First-principles data

At the TPSS level, the (100) surface of AlIn₂PAs₂ in I4̄m2 (8.3-Å-thick slab) shows an IP of 5.1 eV. According to hybrid DFT (HSE06), the (112̄0) surface of PdPtLa₂ in R3̄m (8.4-Å-thick slab) has a workfunction of 3.2 eV. At the DFT (r2SCAN) level, the point defect V_N (q = 0) in Hf₃C₂N in P3̄m1 (relative to the pure elements, supercell of 54 atoms) (remark: doubtful) shows a defect formation energy of 3.5 eV. According to DFT (PBEsol), the (001) surface of lutetium orthovanadate in P2/c (5.1-Å-thick slab) has an electron affinity (EA) of 4.6 eV.